{"formula": "hexagonal Hf3N", "sg": "P6_322", "case": "neutral vacant nitrogen site, 24-atom cell", "xc": "PBEsol", "electronic density of states near the Fermi level (within about 0.4 eV) [states/eV per atom]": 0.649}
{"formula": "rhombohedral Mn4GeS8", "sg": "R-3m", "case": "neutral vacant sulfur site (3-fold site), 26-atom cell", "xc": "BEEF-vdW", "electronic density of states near the Fermi level (within about 0.4 eV) [states/eV per atom]": 0.538, "near-E_F spin polarization [%]": -4.73, "total magnetic moment per cell [μ_B]": 28.75, "largest atomic spin magnetic moment [μ_B]": 4.069}
{"formula": "orthorhombic Au13Cu3", "sg": "Amm2", "case": "neutral vacant copper site (next to 10 Au and 2 Cu), 32-atom cell", "xc": "PBEsol", "electronic density of states near the Fermi level (within about 0.4 eV) [states/eV per atom]": 0.289}
{"formula": "tetragonal TaNbPd12Zn2", "sg": "I4/mmm", "xc": "r²SCAN", "electronic density of states near the Fermi level (within about 0.4 eV) [states/eV per atom]": 0.431, "mixing energy relative to TaPd6Zn and NbPd6Zn in the P4/mmm structure [meV atom⁻¹]": 0.050}
{"formula": "trigonal TaNb2CN2", "sg": "P3m1", "case": "boron-on-carbon substitution (site 1 of 2), 1 in 8", "xc": "r²SCAN", "electronic density of states near the Fermi level (within about 0.4 eV) [states/eV per atom]": 0.311}
{"formula": "hexagonal Ti2AlN", "sg": "P6_3/mmc", "case": "sodium-on-aluminum substitution, 1 in 8", "xc": "HSE06", "electronic density of states near the Fermi level (within about 0.4 eV) [states/eV per atom]": 0.365}
{"formula": "cubic MgY3N", "sg": "Pm-3m", "case": "neutral yttrium self-interstitial, 40-atom cell", "xc": "PBEsol", "electronic density of states near the Fermi level (within about 0.4 eV) [states/eV per atom]": 0.783}
{"formula": "rhombohedral Ag4Cu3Al", "sg": "R3m", "xc": "r2SCAN+SOC", "electronic density of states near the Fermi level (within about 0.4 eV) [states/eV per atom]": 0.273}
{"formula": "monoclinic Y6BS5", "sg": "C2/m", "case": "neutral vacant sulfur site (site 1 of 3), 36-atom cell", "xc": "r2SCAN+SOC", "electronic density of states near the Fermi level (within about 0.4 eV) [states/eV per atom]": 0.321}
{"formula": "orthorhombic Sc3Cu2Ga9", "sg": "Immm", "case": "neutral vacant copper site, 42-atom cell", "xc": "HISS", "electronic density of states near the Fermi level (within about 0.4 eV) [states/eV per atom]": 0.276}
{"formula": "orthorhombic MnGa2SbO8", "sg": "Cmmm", "case": "neutral vacant oxygen site (next to 2 Ga and 1 Sb), 24-atom cell", "xc": "BEEF-vdW", "electronic density of states near the Fermi level (within about 0.4 eV) [states/eV per atom]": 0.023, "near-E_F spin polarization [%]": 15.19, "total magnetic moment per cell [μ_B]": 6, "largest atomic spin magnetic moment [μ_B]": 2.737}
{"formula": "orthorhombic Ta2Ni2GeSi", "sg": "Pmc2_1", "xc": "rev-vdW-DF2", "electronic density of states near the Fermi level (within about 0.4 eV) [states/eV per atom]": 0.560}
{"formula": "Hf6In5Sb", "sg": "Cmmm", "case": "Tl substituting for In (site 2 of 3), 1 in 15", "xc": "PBEsol", "electronic density of states near the Fermi level (within about 0.4 eV) [states/eV per atom]": 0.616}
{"formula": "hexagonal Zr5Pb3As", "sg": "P6_3/mcm", "case": "neutral vacant zirconium site (8-fold site), 36-atom cell", "xc": "r2SCAN+rVV10", "electronic density of states near the Fermi level (within about 0.4 eV) [states/eV per atom]": 0.548}
{"formula": "rhombohedral Ti2Te3", "sg": "R-3", "case": "neutral vacant titanium site (8-fold site), 30-atom cell", "xc": "r²SCAN", "electronic density of states near the Fermi level (within about 0.4 eV) [states/eV per atom]": 0.694}
{"formula": "hexagonal Hf3Ti2Ge3", "sg": "P6_3/mcm", "xc": "LDA", "electronic density of states near the Fermi level (within about 0.4 eV) [states/eV per atom]": 0.579}